Hf3Zr3GaBi2 in P-62m, (10-10) surface, 19.7 Å film / r2SCAN+rVV10+SOC / density of states N(E) averaged over approximately E_F ± 0.2 eV 0.712 states/eV per atom
Ag2 Ga1 Zn8(001) slab in C2/m, No. 12, film thickness 12.7 Å / DFT-r2SCAN / density of states N(E) averaged over approximately E_F ± 0.2 eV 0.259 states/eV per atom
MgSc2N in P63/mmc, (10-10) surface, 11.1 Å film / DFT (LDA) / density of states N(E) averaged over approximately E_F ± 0.2 eV 0.850 states/eV per atom
In1 Ni2 Pd1 Sb1(11-20) slab in P3m1, No. 156, film thickness 8.4 Å / DFT-PBEsol / density of states N(E) averaged over approximately E_F ± 0.2 eV 0.616 states/eV per atom
Nb5 Se4 in I4/m, No. 87 / DFT-PBEsol / density of states N(E) averaged over approximately E_F ± 0.2 eV 0.534 states/eV per atom
Nb8Ni in I4/mmm, (100) surface, 4.8 Å film / DFT-HSE06 (remark: doubtful) / density of states N(E) averaged over approximately E_F ± 0.2 eV 0.705 states/eV per atom
VPd in P4/mmm / PBEsol+SOC / density of states N(E) averaged over approximately E_F ± 0.2 eV 0.931 states/eV per atom
Cu6 Ni1 Pt5(001) slab in Immm, No. 71, film thickness 11.4 Å / DFT-HSE06 / density of states N(E) averaged over approximately E_F ± 0.2 eV 0.265 states/eV per atom / spin polarization ratio near the Fermi energy -8.34 % / maximum local spin moment 0.921 Bohr magnetons
Y2ScCu3 in P4/mmm, (110) surface, 9.5 Å film / DFT-HSE06 / density of states N(E) averaged over approximately E_F ± 0.2 eV 0.722 states/eV per atom
Au4 Bi3 Sn2(100) slab in C2/m, No. 12, film thickness 11.8 Å / MS-B86bl (remark: doubtful) / density of states N(E) averaged over approximately E_F ± 0.2 eV 0.344 states/eV per atom
Pt1 Ti1, film with its surfaces parallel to the (110) planes, around 8 angstroms thick, outermost platinum swapped out for gold / DFT-r2SCAN / density of states N(E) averaged over approximately E_F ± 0.2 eV 0.879 states/eV per atom
Fe1 Ir2 Ti3(101) slab in P4/mmm, No. 123, film thickness 8.4 Å / DFT-PBEsol (remark: doubtful) / density of states N(E) averaged over approximately E_F ± 0.2 eV 0.739 states/eV per atom
In1 Pd4 Sc2 Y1(10-10) slab in R-3m, No. 166, film thickness 6.7 Å / DFT-PBEsol / density of states N(E) averaged over approximately E_F ± 0.2 eV 0.748 states/eV per atom
Hf1 In1 Nb1 in I4mm, No. 107 / DFT-PBEsol / density of states N(E) averaged over approximately E_F ± 0.2 eV 1.072 states/eV per atom / average Fermi velocity 2.396 10⁵ m/s
Sr3InAlSi2 in Imm2, (010) surface, 11.9 Å film / DFT-r2SCAN / density of states N(E) averaged over approximately E_F ± 0.2 eV 0.407 states/eV per atom
Ag3 Al2 Ga1(010) slab in Pmmn, No. 59, film thickness 17.5 Å / DFT (LDA) (remark: doubtful) / density of states N(E) averaged over approximately E_F ± 0.2 eV 0.247 states/eV per atom
Au3 Zr1(100) slab in Pmmn, No. 59, film thickness 12.0 Å / WC / density of states N(E) averaged over approximately E_F ± 0.2 eV 0.613 states/eV per atom
Bi2 Co1 Ti4(101) slab in I4/mcm, No. 140, film thickness 10.9 Å / HSEsol / density of states N(E) averaged over approximately E_F ± 0.2 eV 0.488 states/eV per atom
Bi2 Cu1 Y1(101) slab in P4/nmm, No. 129, film thickness 8.1 Å / DFT (LDA) / density of states N(E) averaged over approximately E_F ± 0.2 eV 0.257 states/eV per atom
Co4 Rh1(10-11) slab in R-3m, No. 166, film thickness 8.8 Å / DFT-r2SCAN / density of states N(E) averaged over approximately E_F ± 0.2 eV 0.914 states/eV per atom / spin polarization ratio near the Fermi energy -59.92 % / maximum local spin moment 2.091 Bohr magnetons
Au2 Sc1 Y2 in P4/mbm, No. 127 / DFT-r2SCAN / density of states N(E) averaged over approximately E_F ± 0.2 eV 1.380 states/eV per atom
Au5 Ti3 in P4/mmm, No. 123 / GAM / density of states N(E) averaged over approximately E_F ± 0.2 eV 0.832 states/eV per atom / spin polarization ratio near the Fermi energy -4.48 % / maximum local spin moment 0.672 Bohr magnetons
Cr1 Ta4, film with its surfaces parallel to the (100) planes, approx. thickness: 7 Å, orientation: {210} (parent cubic basis) / DFT-HSE06 / density of states N(E) averaged over approximately E_F ± 0.2 eV 0.784 states/eV per atom
Pt3 Zn2, film with its surfaces parallel to the (0001) planes, ~11 Å slab cut parallel to {111} of the cubic parent structure, with Ir occupying the outermost Pt sites / DFT-PBEsol / density of states N(E) averaged over approximately E_F ± 0.2 eV 0.811 states/eV per atom
B1 Pt2 Rh1 in Pmmn, No. 59 / r2SCAN+SOC / density of states N(E) averaged over approximately E_F ± 0.2 eV 0.622 states/eV per atom
Nb2 Si2 Ta1(100) slab in P4/mbm, No. 127, film thickness 13.4 Å / r2SCAN+SOC / density of states N(E) averaged over approximately E_F ± 0.2 eV 0.510 states/eV per atom
As1 Rh1 Sr1(001) slab in P2_13, No. 198, film thickness 9.7 Å / r2SCAN+SOC / density of states N(E) averaged over approximately E_F ± 0.2 eV 0.467 states/eV per atom
Co1 Cu3 Ni3(11-20) slab in R3m, No. 160, film thickness 3.7 Å / DFT-PBEsol / density of states N(E) averaged over approximately E_F ± 0.2 eV 1.180 states/eV per atom / spin polarization ratio near the Fermi energy -68.51 % / maximum local spin moment 1.917 Bohr magnetons
Ag3 Cu1, film with its surfaces parallel to the (110) planes, ~8 Å slab cut parallel to {100} of the cubic parent structure, with Zn occupying the outermost Ag sites / DFT-HSE06 (remark: doubtful) / density of states N(E) averaged over approximately E_F ± 0.2 eV 0.221 states/eV per atom
Cu1 Pd1 in R-3m, No. 166 / DFT-HSE06 / density of states N(E) averaged over approximately E_F ± 0.2 eV 0.323 states/eV per atom / average Fermi velocity 8.477 10⁵ m/s
Bi1 Sb1 Sc2(010) slab in Pbcm, No. 57, film thickness 10.8 Å / DFT-r2SCAN / density of states N(E) averaged over approximately E_F ± 0.2 eV 0.147 states/eV per atom
Ag1 Ti2 Zr3(110) slab in P4/mmm, No. 123, film thickness 8.7 Å / DFT-HSE06 / density of states N(E) averaged over approximately E_F ± 0.2 eV 1.027 states/eV per atom